{"formula": "Nb2LaO6Cl", "sg": "Pnma, orthorhombic", "xc": "r2SCAN", "ΔE(VB1–VB2) [eV]": 0.00}
{"formula": "Mn2K3Br3Cl4", "sg": "Immm, orthorhombic", "xc": "r2SCAN+U+rVV10", "average net Bader charge per K atom [e]": 0.88, "average net Bader charge per Mn atom [e]": 1.41, "average net Bader charge per Br atom [e]": -0.75, "average net Bader charge per Cl atom [e]": -0.80}
{"formula": "ZnAg2RbF5", "sg": "Immm, orthorhombic", "xc": "r2SCAN", "calculated Eg [eV]": 2.0}
{"formula": "AgIrCl6", "sg": "C2", "xc": "r2SCAN+rVV10", "calculated Eg [eV]": 0.2}
{"formula": "La2Ir4Ge3Sb", "sg": "P-4m2", "xc": "r2SCAN", "4s-projected electron count per Ge site in the occupied bands": 1.4, "band center ε_4s − EF of occupied Ge states [eV]": -9.39, "4p-projected electron count per Ge site in the occupied bands": 2.8, "band center ε_4p − EF of occupied Ge states [eV]": -3.97, "5s-projected electron count per Sb site in the occupied bands": 1.4, "band center ε_5s − EF of occupied Sb states [eV]": -10.58}
{"formula": "Cu6CmO8Cl", "sg": "Fm-3m", "xc": "r2SCAN", "M_tot [μB per formula unit]": 7, "μ0M [T]": 0.41, "spin polarization at the Fermi level [%]": 89}
{"formula": "OsCa3LiO6", "sg": "R-3c, rhombohedral", "xc": "r2SCAN", "AFM–PM transition temperature TN [K]": 117, "magnetic transition temperature from mean-field theory (MFT) [K]": 162, "θCW [K]": -193, "magnon band width [meV]": 30, "largest spin-wave velocity [km/s]": 18, "lowest magnon velocity [km/s]": 12}
{"formula": "Fe5Mn3TaHf3", "sg": "P3m1, trigonal", "xc": "r2SCAN", "formation energy from the elements [eV atom⁻¹]": -0.1}
{"formula": "C8H6CrO4", "sg": "P-1, triclinic", "xc": "r2SCAN+rVV10", "ΔE(VB1–VB2) [eV]": 0.00}
{"formula": "Ir2Ni2Y2P3", "sg": "I-4m2, tetragonal", "xc": "r2SCAN", "bulk modulus K [GPa]": 172}
{"formula": "Ti3Se", "sg": "I-4, tetragonal", "xc": "r2SCAN", "optical reflectivity R at 450 nm [%]": 51, "optical reflectivity R at 550 nm [%]": 56, "optical reflectivity R at 633 nm [%]": 57, "optical reflectivity R at 650 nm [%]": 58}
{"formula": "NiTa2Te6", "sg": "C2/m, monoclinic", "xc": "r2SCAN+rVV10", "shortest Ni–Te bond length [Å]": 2.50, "shortest Ta–Te bond length [Å]": 2.79}
{"formula": "NaAgMn2Cl6", "sg": "R3", "xc": "r2SCAN+U", "calculated Eg (direct) [eV]": 3.93}
{"formula": "MnCoMg14O16", "sg": "Pmmm, orthorhombic", "xc": "r2SCAN+U shifted to the HSE06 gap", "na(589 nm)": 1.75, "refractive index nb at 589 nm": 1.74, "refractive index along the c axis at 589 nm": 1.77}
{"formula": "CdAs", "sg": "Pbca, orthorhombic", "xc": "r2SCAN", "average net Bader charge per Cd atom [e]": 0.54, "average net Bader charge per As atom [e]": -0.54}
{"formula": "C4H10N12O8", "sg": "C2/c, monoclinic", "xc": "r2SCAN+rVV10", "calculated Eg (direct) [eV]": 3.61}
{"formula": "Pd2Ba2Si", "sg": "Fdd2, orthorhombic", "xc": "r2SCAN", "ρλ product along the least favorable axis [×10⁻¹⁶ Ω m²]": 354}
{"formula": "Ag14ZnGe", "sg": "Amm2", "xc": "r2SCAN", "Ag 4d contribution to N(EF) in states per eV per Ag atom": 0.045, "Zn 3d contribution to N(EF) in states per eV per Zn atom": 0.007, "Ge 4s contribution to N(EF) in states per eV per Ge atom": 0.090, "Ge 4p contribution to N(EF) in states per eV per Ge atom": 0.62}
{"formula": "Ba2FeWO6", "sg": "Immm", "xc": "r2SCAN+U shifted to the HSE06 gap", "na(589 nm)": 2.39, "refractive index nb at 589 nm": 2.35, "refractive index along the c axis at 589 nm": 2.44}
{"formula": "Sr2TeS", "sg": "P4/mmm", "xc": "r2SCAN+rVV10", "main component Vzz of the EFG tensor at Te [×10²¹ V/m²]": 0.141, "(Vxx − Vyy)/Vzz at the Te site": 0.00, "main component Vzz of the EFG tensor at S [×10²¹ V/m²]": 0.00}
{"formula": "Sn4Pt3IrBa2", "sg": "P-4m2, tetragonal", "xc": "r2SCAN", "lightness (L*)": 79, "CIE 1976 a* coordinate": 2, "CIELAB b* (+ yellow, − blue)": 11, "CIELAB chroma C*": 11}
{"formula": "MgLaON", "sg": "Pmc21, orthorhombic", "xc": "r2SCAN", "formation energy from the elements [eV atom⁻¹]": -2.1}
{"formula": "Cr2NiRh5", "sg": "I4/mmm", "xc": "r2SCAN", "magnetic moment [μB/atom]": 0.3}
{"formula": "ordered ScSI0.5Cl0.5", "sg": "Pmm2, orthorhombic", "xc": "HSE06", "calculated Eg [eV]": 2.6}
{"formula": "Ta3PdS6", "sg": "P63/mcm, hexagonal", "xc": "r2SCAN", "main component Vzz of the EFG tensor at S [×10²¹ V/m²]": 4.87, "(Vxx − Vyy)/Vzz at the S site": 0.48, "magnitude of the S quadrupole coupling constant [MHz]": 8.18, "highest S NQR frequency [MHz]": 4.24}
{"formula": "C9H12ClN", "sg": "P-1", "xc": "r2SCAN+rVV10", "calculated Eg (direct) [eV]": 3.03}
{"formula": "Rb2U3O14Se2", "sg": "P-1, triclinic", "xc": "r2SCAN", "main component Vzz of the EFG tensor at Rb [×10²¹ V/m²]": 1.59, "(Vxx − Vyy)/Vzz at the Rb site": 0.59, "magnitude of the Rb quadrupole coupling constant [MHz]": 5.13, "highest Rb NQR frequency [MHz]": 2.71, "main component Vzz of the EFG tensor at Se [×10²¹ V/m²]": -35.3, "(Vxx − Vyy)/Vzz at the Se site": 0.11}
{"formula": "TbSm3K4Te8", "sg": "R-3m, rhombohedral", "xc": "r2SCAN+rVV10", "mh* (ab plane) [m_0]": 0.38, "effective mass of holes in the c direction [m_0]": 2.1}
{"formula": "PrAsTe", "sg": "Pnma, orthorhombic", "xc": "r2SCAN+rVV10", "As–As nearest-neighbor distance [Å]": 2.63, "shortest Pr–As bond length [Å]": 3.10, "shortest Pr–Te bond length [Å]": 3.21}
{"formula": "ordered La3PSe1.5S0.5", "sg": "C2/m, monoclinic", "xc": "r2SCAN+rVV10", "abs. cross section per particle volume (small sphere in water, 400–700 nm) [μm²/μm³]": 11, "abs. cross section per particle volume (small sphere in water, 700–1350 nm) [μm²/μm³]": 29}
{"formula": "YbGdS3", "sg": "Cmcm, orthorhombic", "xc": "r2SCAN shifted to the HSE06 gap", "na(589 nm)": 1.56, "refractive index nb at 589 nm": 2.42, "refractive index along the c axis at 589 nm": 1.56}
{"formula": "CrTlRb2Br6", "sg": "P21/c, monoclinic", "xc": "r2SCAN+U+rVV10", "V/N [Å³ per atom]": 33}